Calculated properties

According to r2SCAN+rVV10, a parallel bilayer of MgCl2 on H-MoTe2 in AbA CaB stacking (sites labeled bottom to top, uppercase for anions and lowercase for cations, strained to the same lattice parameter) (remark: not checked against measurements) has an E_VBM(K) − E_vac (top side) of -4.943 eV, a VBM weight on layer 1 from the bottom of 100 %, a VBM weight on layer 2 from the bottom of 0.00 %, a conduction band minimum at K relative to the top vacuum level of -3.822 eV, a layer 1 character of the conduction-band minimum (bottom layer = 1) of 100 % and a layer 2 character of the conduction-band minimum (bottom layer = 1) of 0.00 %.

At the r2SCAN+rVV10 level, the reaction Hf(OiPr)4 → Hf(OiPr)3* + OiPr* (Hf(OiPr)4 = tetraisopropoxohafnium) on clean Ru(0001) (cell footprint 1.57 nm²) (remark: not checked against measurements) shows a ΔE_rxn (separated reactants → adsorbed products, surface annealed) of -3.37 eV.

At the GGA-PBEsol level, rutile TiO2 with 1 Ba for Ti and 2 Ta for Ti in 16 formula units (lowest arrangement found, stress-free, space group P1, the ideal rutile cell's axes a ≤ b) (remark: not checked against measurements; the rutile cell is partly reconstructed; the rutile cell can't hold a distortion that may lower it; the cell is polar, so this may be a frozen ferroelectric's response; undoped rutile TiO2 comes out much too soft; includes local shifts around the defects) shows an ionic dipole moment per unit volume from formal charges of 28.5 μC/cm².

According to optB88-vdW//rev-vdW-DF2, SiBrCl₃* → SiCl₃* + Br* on Si-terminated TiSi(210) (b < c < a) (remark: not checked against measurements) has a ΔE_rxn (species adsorbed separately) of -1.77 eV.